Calculated properties

formula; space group; case; functional; remark; result
tetragonal AlAu3Mn2; No. 99; -; DFT-r2SCAN; -; "electronic DOS in a window of about ±0.4 eV centered on the Fermi energy 0.296 states/eV per atom; spin polarisation in the vicinity of the Fermi level -7.05 %; highest spin magnetic moment among all atomic sites 4.287 μ_B"
Co2FeGe; Pm-3m; -; DFT (LDA); doubtful; spin polarisation in the vicinity of the Fermi level -56.61 %
monoclinic Pt3Rh3IrFe2; No. 8; -; MACE-MPA-0 (machine-learned potential); not the ground state; "isotropic shear modulus μ (Hill approximation) 118.0 GPa; VRH Young's modulus 306.4 GPa; max. Γ phonon freq. (computed cell) 204.5 cm⁻¹; E_mix (ref. Fe2Ir4Pt3 and Fe2Rh4Pt3, both C2/m) -7.370 meV/atom; Voigt-Reuss-Hill Poisson ratio ν_VRH 0.298; speed of sound (longitudinal, polycrystalline) 5.157 km/s"
rhombohedral Al7Ti6; No. 166; V_Ti^0 center (16-fold site), 52-atom cell; DFT-r2SCAN; -; electronic DOS in a window of about ±0.4 eV centered on the Fermi energy 0.596 states/eV per atom